DFT results

[DFT (r2SCAN)] Cu2ZnSiSe2S2 [Fmm2]: avg. on-site spring constant k of Cu = 69 N/m, avg. on-site spring constant k of Zn = 92 N/m, avg. on-site spring constant k of Si = 244 N/m, avg. on-site spring constant k of Se = 159 N/m, avg. on-site spring constant k of S = 165 N/m
[r2SCAN+U] tetragonal perovskite PbVO3: avg. on-site spring constant k of Pb = 137 N/m, avg. on-site spring constant k of V = 477 N/m, avg. on-site spring constant k of O = 188 N/m
[DFT (r2SCAN)] GeRuS [Pmn21]: avg. on-site spring constant k of Ge = 172 N/m, avg. on-site spring constant k of Ru = 299 N/m, avg. on-site spring constant k of S = 227 N/m
[r2SCAN+U] BiCoSbO6 [P42nm]: avg. on-site spring constant k of Bi = 428 N/m, avg. on-site spring constant k of Co = 178 N/m, avg. on-site spring constant k of Sb = 502 N/m, avg. on-site spring constant k of O = 207 N/m
[DFT (r2SCAN)] Ba3MgIr2O9 [P63/mmc]: avg. on-site spring constant k of Ba = 88 N/m, avg. on-site spring constant k of Mg = 123 N/m, avg. on-site spring constant k of Ir = 675 N/m, avg. on-site spring constant k of O = 171 N/m
[DFT (r2SCAN)] CsAlF4 [P-62m]: avg. on-site spring constant k of Cs = 40 N/m, avg. on-site spring constant k of Al = 386 N/m, avg. on-site spring constant k of F = 145 N/m
[DFT (r2SCAN)] ScPtP [Pnma]: avg. on-site spring constant k of Sc = 141 N/m, avg. on-site spring constant k of Pt = 106 N/m, avg. on-site spring constant k of P = 172 N/m
[DFT (r2SCAN)] Cd2Si2AsP3 [C2]: avg. on-site spring constant k of Cd = 95 N/m, avg. on-site spring constant k of Si = 227 N/m, avg. on-site spring constant k of As = 179 N/m, avg. on-site spring constant k of P = 188 N/m
[r2SCAN+rVV10] Ag(NO3)2 [P21/c]: avg. on-site spring constant k of Ag = 168 N/m, avg. on-site spring constant k of N = 892 N/m, avg. on-site spring constant k of O = 382 N/m
[DFT (r2SCAN)] β-CdUO4: avg. on-site spring constant k of Cd = 131 N/m, avg. on-site spring constant k of U = 621 N/m, avg. on-site spring constant k of O = 163 N/m
[r2SCAN+rVV10] MgSb2Se4 [C2/m]: avg. on-site spring constant k of Mg = 68 N/m, avg. on-site spring constant k of Sb = 111 N/m, avg. on-site spring constant k of Se = 88 N/m
[DFT (r2SCAN)] orthorhombic NiSi [Pnma]: avg. on-site spring constant k of Ni = 178 N/m, avg. on-site spring constant k of Si = 173 N/m
[DFT (r2SCAN)] celsian (BaAl2Si2O8): avg. on-site spring constant k of Ba = 80 N/m, avg. on-site spring constant k of Al = 482 N/m, avg. on-site spring constant k of Si = 773 N/m, avg. on-site spring constant k of O = 345 N/m
[DFT (r2SCAN)] Ca6FeN5 [P63/mcm]: avg. on-site spring constant k of Ca = 120 N/m, avg. on-site spring constant k of Fe = 381 N/m, avg. on-site spring constant k of N = 145 N/m
[DFT (r2SCAN)] Al2O3 [Pna21]: avg. on-site spring constant k of Al = 367 N/m, avg. on-site spring constant k of O = 305 N/m
[DFT (r2SCAN)] Y6NiSi2S14 [P3]: avg. on-site spring constant k of Y = 119 N/m, avg. on-site spring constant k of Ni = 80 N/m, avg. on-site spring constant k of Si = 316 N/m, avg. on-site spring constant k of S = 137 N/m
[DFT (r2SCAN)] RbNdP4O12 [C2/c]: avg. on-site spring constant k of Rb = 32 N/m, avg. on-site spring constant k of Nd = 219 N/m, avg. on-site spring constant k of P = 1034 N/m, avg. on-site spring constant k of O = 386 N/m
[r2SCAN+U] cubic perovskite RbCoF3: avg. on-site spring constant k of Rb = 58 N/m, avg. on-site spring constant k of Co = 191 N/m, avg. on-site spring constant k of F = 84 N/m
[r2SCAN+rVV10] CH6N2 [P21/c]: avg. on-site spring constant k of C = 829 N/m, avg. on-site spring constant k of H = 243 N/m, avg. on-site spring constant k of N = 697 N/m
[DFT (r2SCAN)] Ca2Pd2Al [C2/c]: avg. on-site spring constant k of Ca = 62 N/m, avg. on-site spring constant k of Pd = 86 N/m, avg. on-site spring constant k of Al = 100 N/m
[DFT (r2SCAN)] CaO [P63/mmc]: avg. on-site spring constant k of Ca = 162 N/m, avg. on-site spring constant k of O = 130 N/m
[r2SCAN+rVV10] CsPaOS2 [P21/m]: avg. on-site spring constant k of Cs = 34 N/m, avg. on-site spring constant k of Pa = 376 N/m, avg. on-site spring constant k of O = 201 N/m, avg. on-site spring constant k of S = 93 N/m
[r2SCAN+rVV10] 4Hc-TaSe2 [P63mc]: avg. on-site spring constant k of Ta = 241 N/m
[r2SCAN+rVV10] YInSe2 [R-3m]: avg. on-site spring constant k of Y = 118 N/m, avg. on-site spring constant k of In = 21 N/m, avg. on-site spring constant k of Se = 78 N/m
[DFT (r2SCAN)] RuN2 [Pnnm]: avg. on-site spring constant k of Ru = 318 N/m, avg. on-site spring constant k of N = 330 N/m
[r2SCAN+U] SrNi3(CO3)4 [R32]: avg. on-site spring constant k of Sr = 153 N/m, avg. on-site spring constant k of Ni = 184 N/m, avg. on-site spring constant k of C = 891 N/m, avg. on-site spring constant k of O = 410 N/m
[r2SCAN+rVV10] K2Cd(SeCN)4·2H2O [C2/c]: avg. on-site spring constant k of K = 36 N/m, avg. on-site spring constant k of Cd = 84 N/m, avg. on-site spring constant k of C = 717 N/m, avg. on-site spring constant k of O = 548 N/m, avg. on-site spring constant k of N = 599 N/m, avg. on-site spring constant k of H = 264 N/m
[r2SCAN+rVV10] Nb3SBr7 [P3m1]: avg. on-site spring constant k of Nb = 274 N/m, avg. on-site spring constant k of S = 216 N/m, avg. on-site spring constant k of Br = 101 N/m
[r2SCAN+U] MnSO3 [R-3]: avg. on-site spring constant k of Mn = 119 N/m, avg. on-site spring constant k of S = 677 N/m, avg. on-site spring constant k of O = 269 N/m
[DFT (r2SCAN)] GaCr3HfSe8 [R3m]: avg. on-site spring constant k of Ga = 132 N/m, avg. on-site spring constant k of Cr = 159 N/m, avg. on-site spring constant k of Hf = 196 N/m, avg. on-site spring constant k of Se = 130 N/m
[DFT (r2SCAN)] beta-MgPd3: avg. on-site spring constant k of Mg = 81 N/m, avg. on-site spring constant k of Pd = 121 N/m
[r2SCAN+rVV10] Rb2CuBr2Cl2 [Cmce]: avg. on-site spring constant k of Rb = 30 N/m, avg. on-site spring constant k of Cu = 103 N/m, avg. on-site spring constant k of Br = 43 N/m, avg. on-site spring constant k of Cl = 67 N/m